Computed values

| crystal | symmetry | functional | remark | net magnetic moment [μB/atom] |
|---|---|---|---|---|
| Cu2HgGeTe2S2 | C2, monoclinic | r2SCAN | - | 0.0 |
| rubidium copper hafnium telluride (RbCuHfTe3) | P21/m, monoclinic | r2SCAN | - | 0.0 |
| rubidium copper tantalum selenide (Rb2CuTaSe4) | Fddd, orthorhombic | r2SCAN | - | 0.0 |
| Rb2W(O2)4 | R-3c | r2SCANh | - | 0.0 |
| Ba2PtAu | Amm2 | r2SCAN | - | 0.0 |
| magnesium cadmium zinc sulfide (MgCdZn2S4) | I-42m, tetragonal | r2SCAN | - | 0.0 |
| post-perovskite CaRhO3 | - | r2SCAN | the magnetic order is undecided | 0.2 |
| ruthenium vanadium silicide (Ru2VSi) | Fm-3m, cubic | r2SCAN | the magnetic order is undecided | 0.0 |
| lanthanum platinum boride (LaPt6B2) | P6/mmm, hexagonal | r2SCAN | - | 0.0 |
| TiRh2Be | Fm-3m | r2SCAN | - | 0.0 |
| Sc5GeSe5 | C2/m | r2SCAN | - | 0.0 |
| nickel palladium telluride (NiPdTe) | Pnma, orthorhombic | r2SCAN+rVV10 | - | 0.0 |
| Gd2Mo3O12 | C2/c | r2SCAN+U | the magnetic order is undecided | 0.8 |
| silver gallium chromium sulfide (AgGaCr4S8) | F-43m, cubic | r2SCAN | - | 0.0 |
| Ba-Mn-Bi compound BaMn2Bi2 | P-3m1, trigonal | r2SCAN | - | 0.0 |
| dysprosium platinum silicide (DyPtSi) | Pnma, orthorhombic | r2SCAN | 4f moments left out | 0.0 |